Simulation summary

Within a collision-limit estimate on PBE0-D3(BJ), the gas-phase reaction CCl4 → CCl3 + Cl (remark: not checked against measurements) is found to have a log₁₀ of the upper-bound high-pressure-limit rate coefficient in s⁻¹ at 200 °C of -11.9, a log₁₀ of the upper-bound high-pressure-limit rate coefficient in s⁻¹ at 300 °C of -6.7 and a log₁₀ of the upper-bound high-pressure-limit rate coefficient in s⁻¹ at 400 °C of -3.1.

Within harmonic transition-state theory on RPBE//rev-vdW-DF2, SiHCl* → SiCl* + H* on Ru(0001) is found to have a log10(k_rev/s⁻¹) at 300 °C, per site at unit coverages of 10.4.